formula & system & theory & remark & quadrupole coupling constant C_Q of ¹¹⁵In [MHz] & EFG tensor asymmetry \\
\hline
low-density amorphous structure of InGaZnO4 at 5.53 grams per cubic centimetre & In atom (neighbours O at 2.02, 2.07, 2.12, 2.13 and 2.64 Å; nearest metal Zn at 3.03 Å; 2.85 Å from the defect) at interstitial H (charge +1; as a hydroxyl; nearest metals Ga at 2.3 Å, Ga at 2.3 Å, Zn at 2.5 Å, In at 2.9 Å and In at 3.0 Å) & r2SCAN & such values missed their lab check, which had only other elements; a learned potential made the glass; includes a lasting rearrangement of the glass & -305 & 0.25 \\